Sr2HfTiO6 [Pmm2, #25] / MACE-MPA-0 (machine-learned potential) / volume: 13.4 Å³/atom
AgDyO2 [I41/amd] / r2SCAN / volume: 14.4 Å³/atom